Si₆C in No. 160, neutral silicon interstitial (Siᵢ), 42-atom cell / DFT (r2SCAN) / maximum atomic displacement in the host lattice 0.925 Å
NbSn₂(0 0 1) slab in No. 139, 18.5 Å film / DFT (r2SCAN) / mean NN distance 2.947 Å / slab thickness between the outermost nuclei 16.71 Å / minimum interatomic distance 2.904 Å
VSnO₄ in No. 65 / r²SCAN+rVV10 / V/N 10.9 A^3/atom
Hf₃ZrNi₄Ga₂Bi₂ in No. 5 / hybrid DFT (HSE06) / V/N 18.2 A^3/atom